First-principles data

tetragonal (P42/nmc) Hf0.5Zr0.5O2 with Mg on 6.25% of the cation sites and compensating vacancies on 3.12% of the O sites, stress-free, one quasi-random Hf15Zr15Mg2O62 cell
functional: r²SCAN+rVV10
remark: this method missed its lab check; the tetragonal cell is distorted, and is tetragonal only on average
tr(ε^S)/3 (static, relative): 39.3
minimum principal static dielectric constant (clamped, constant strain): 20.3
ε2^S (static, ε1^S ≤ ε2^S ≤ ε3^S, principal values): 36.5
largest eigenvalue of the static dielectric tensor at fixed strain: 61.2

gaseous ZrCl3(OMe)⁺, doublet, cation of: trichloro(methoxo)zirconium
functional: ωB97X-D3(BJ)
zero-point vibrational energy: 1.135 eV

Ni(Me-amd)2 adsorbed on Al/Ni-terminated NiAl(110) precovered with 21.9 Ni per nm², 1.64 nm² cell, Me-amd: N,N'-dimethylacetamidinate
functional: rev-vdW-DF2
remark: this method missed its lab check on clean surfaces; the surface itself rearranges; the program warned about an electronic state
ΔE_ads (negative for stable adsorption): -3.87 eV

3C-silicon carbide (F-43m), La substituting for C, 1×10²⁰ cm⁻³ defects in the +3 charge state, La displaced from the lattice site on relaxation, without phonon–carrier scattering
functional: HSE06 (partly with r²SCAN force constants) + T-matrix and Boltzmann transport
remark: the same calculation in r2SCAN missed its lab check on dopants that give free carriers; the defect's scattering is probably a little low; from a small supercell, whose images affect the defect strongly
average phonon-defect scattering rate at 2 THz due to force-constant changes only: 0.58 ns⁻¹
average phonon-defect scattering rate at 3 THz due to force-constant changes only: 4.5 ns⁻¹
average phonon-defect scattering rate at 4 THz due to force-constant changes only: 54 ns⁻¹
average phonon-defect scattering rate at 6 THz due to force-constant changes only: 180 ns⁻¹
average phonon-defect scattering rate at 8 THz due to force-constant changes only: 230 ns⁻¹
average phonon-defect scattering rate at 12 THz due to force-constant changes only: 210 ns⁻¹

the aqueous cleavage of the Si-Si bond of SiH3-SiH3 (a cluster model of silicon) by water (helped by ethylenediamine), 3 further explicit waters, etchant at 1 mol/L, associative path
functional: ωB97M-V/C-PCM//B3LYP-D4
remark: this method missed its lab check
Gibbs free energy of activation ΔG‡ at 25 °C for the greatest climb from the reactants or any previously reached minimum: 73.7 kJ mol⁻¹
log10 of the per-bond transition state theory rate in s⁻¹ at 25 °C in 1 M etchant: -0.1

am-InGaZnO4, O atom (bonded to 1 Ga and 2 Zn at 1.81 to 1.97 Å), quenched, defect-free, sample ID 8
functional: r²SCAN with semicore states
remark: such values missed their lab check; a learned potential made the glass
C_Q(¹⁷O): 6.32 MHz

lone potassium atom on a free-standing one-layer 1H-WS2 membrane with one vacant S column (two S atoms missing)
functional: RPBE on r²SCAN+rVV10 geometries
remark: not checked against measurements
through-plane migration barrier across the sheet from the landing site: 9.76 eV

amorphous HfO2 with 6.7 OH per nm², tetrakis(dimethylamido)hafnium adsorbed on a full inhibitor layer of iodoethane (bound by EtI → C2H5* + I*; 1.7 per nm²), less one molecule per cell,, 1.19 nm² cell, gas at 10 Pa
functional: transition-state theory on rev-vdW-DF2//r²SCAN+rVV10
remark: not checked against measurements; one patch of a glass that a learned potential made; with estimated vibrations
log10 of the equilibrium site occupancy (fraction of sites) by the intact molecule at 250 °C, neglecting reactions: -8.4

gaseous Mo(NtBu)Br2, name: dibromo(tert-butylimido)molybdenum
functional: r²SCAN-D4//ωB97X-D3(BJ)
remark: not checked against measurements
vertical ionisation energy (VIE): 7.71 eV
AIE: 7.52 eV
vertical electron affinity: 1.32 eV

gas-phase EI fragmentation GeHCl + e⁻ → [GeCl]⁺ + H + 2e⁻
functional: CCSD(T)//ωB97X-D3(BJ)
remark: not checked against measurements
thermochemical threshold at 0 K: 10.17 eV

amorphous SiO2 with 4.1 OH per nm², carrying the product of O-H* + Mo(cht)(CO)3 → O-Mo(CO)3(cht·H)*, reaction Mo(CO)3(cht·H)* + H2 → Mo(CO)2(cht·H)(H2)* + CO, 1.45 nm² surface unit cell
functional: r²SCAN+rVV10
remark: not checked against measurements; from a constrained structure, not a true saddle; one patch of a glass that a learned potential made; the slab has a lower form
Ea from the adsorbed state: 1.21 eV
apparent activation energy relative to the separated reactants: 1.06 eV

β-Si3N4(0001) with NH2 and NH coverages of 6.0 and 6.0 nm⁻², etch step (*N)2SnF2 + HF(g) → (*N)SnF3···*NH (HF adding across the Sn-N back bond; once the site has reacted with 1 HF; Sn in place of the reacting Si atom; the site also has a dative bond to *NH2), 1.50 nm² supercell
functional: r²SCAN+rVV10
dipole change Δμ per cell along the outward surface normal (adsorbed-product state minus starting surface): -0.21 e Å

gas-phase dissociative electron attachment e⁻ + SeH(vinyl) → Se(vinyl)⁻ + H
functional: ωB97M-V//ωB97X-D3(BJ)
remark: not checked against measurements
thermochemical threshold at 0 K: 1.05 eV

gas-phase dissociative electron attachment e⁻ + SnMeBr2 → SnBr2⁻ + CH3
functional: ωB97M-V//ωB97X-D3(BJ)
remark: not checked against measurements
thermochemical threshold at 0 K: -0.70 eV

gas-phase abstraction Ir(acac)(CO)2 + H → Ir(CH3C(O)CHC(CH2)O)(CO)2 + H2, acac: acetylacetonate
functional: ωB97X-D3(BJ)
activation entropy at 298 K and 1 bar relative to the separated reactants on the doublet surface: -89.3 J/(mol K)
change in zero-point energy on going from the free reactants to the doublet transition state: -6.5 kJ mol⁻¹

anatase titanium dioxide, F-N pair (F_O–N_O), charge 0, atom: Ti with 4 O at 1.82 to 2.09 Å, 1 N at 1.91 Å and 1 F at 2.08 Å, 1.9 Å from the defect
functional: PBEsol ΔSCF on r²SCAN geometries
remark: such values missed their lab check, which had only other elements
Ti 2p binding energy shift with respect to the pristine bulk: -0.61 eV

am-Ga2O3, O atom (bonded to 3 Ga; 3.42 Å from the defect) at an O vacancy holding one H (charge -1; as H on metal; the missing O was bonded to 3 Ga; nearest metals Ga at 1.7 Å, Ga at 1.8 Å, Ga at 2.5 Å, Ga at 3.0 Å and Ga at 3.7 Å)
functional: HSE06 on r²SCAN geometries
remark: such values missed their lab check; a learned potential made the glass; metals trap two of the electrons, and in HSE06 such forms are almost never as stable as charge +1
C_Q(¹⁷O): 3.98 MHz

titanium nitride (TiN), C_i migration, path: the lowest for long-range travel
functional: PBEsol
remark: not checked against measurements
diffusion energy barrier: 1.55 eV
migration volume (positive if pressure raises the barrier): -1.5 Å3
dE_m/dε for in-plane biaxial strain, (001) plane (ε > 0 in tension, min. over orientations): 26 meV/%
biaxial strain sensitivity of the activation energy for migration, (001) plane, tension positive, signed maximum over orientations: 52 meV/%
smallest signed change in migration barrier per unit tensile strain over all orientations, uniaxial stress along [100]: 11 meV/%
maximum strain derivative of the migration barrier over orientations, uniaxial stress along [100] (tensile strain positive): 33 meV/%

aqueous reaction in which F⁻ breaks the Ge-Ge bond of the Ge model cluster GeH(GeH3)F-GeH3, extra explicit waters: 3, etchant: 1 M, mechanism: associative
functional: LC-ωPBE-D3(BJ)/SMD//B3LYP-D4
remark: this method missed its lab check; ωB97M-V's barriers for Ge and SiGe are far above those from measured etch rates
Gibbs free energy of activation ΔG‡ at 25 °C for the greatest climb from the reactants or any previously reached minimum: 144.9 kJ mol⁻¹
log10 of the per-bond transition state theory rate in s⁻¹ at 25 °C in 1 M etchant: -12.6

HfAl2O5 in non-crystalline form, reaction Hf-O + HF → Hf-F + H-O of one molecule with one Hf-O bond, one bond chosen as representative, 2.29 Å long, coordination 7 O at the attacked Hf and 3 Hf at the leaving O, angles to the bond at that O 94° and 103°
functional: r²SCAN+rVV10
remark: a learned potential made the glass
theoretical electronic gap of the cell at k = 0 before the gas molecule enters: 4.47 eV

H loss from SiH3* to give SiH2* and H* on the Si-terminated (10-11) facet of hexagonal-phase MoSi2
functional: RPBE//rev-vdW-DF2
remark: not checked against measurements
energy change of the surface reaction, each species adsorbed on its own: -0.40 eV

isolated neutral Li–Y diatomic system, lowest-energy electronic solution found, vs. two non-interacting atoms
functional: scalar-relativistic LDA
remark: not checked against measurements
interaction energy at a separation of 0.8 Å: 71.20 eV
interaction energy at a separation of 0.9 Å: 47.24 eV
interaction energy at a separation of 1 Å: 31.35 eV
interaction energy at a separation of 1.1 Å: 20.70 eV
interaction energy at a separation of 1.2 Å: 13.61 eV
interaction energy at a separation of 1.3 Å: 8.957 eV

(Sc, Ta) co-doped monoclinic HfO2 (P21/c) with 3.12% Sc and 3.12% Ta on the cation sites, σ = 0, single SQS configuration, Hf30ScTaO64
functional: LDA
tr(ε^S)/3 (static, relative): 17.7
minimum principal static dielectric constant (clamped, constant strain): 14.4
ε2^S (static, ε1^S ≤ ε2^S ≤ ε3^S, principal values): 18.4
largest eigenvalue of the static dielectric tensor at fixed strain: 20.4

gas-phase reaction V(NEt2)4 + H2O → V(NEt2)3(OH) + HNEt2
functional: transition-state theory on ωB97M-V//PBE0-D3(BJ)
remark: not checked against measurements; the barrier from the reactants' complex may be much higher
log10 of the rate per molecule in s⁻¹ at a co-reactant partial pressure of 100 Pa and 200 °C: -2.2
log10 of the rate per molecule in s⁻¹ at a co-reactant partial pressure of 100 Pa and 300 °C: -1.5
log10 of the rate per molecule in s⁻¹ at a co-reactant partial pressure of 100 Pa and 400 °C: -1.0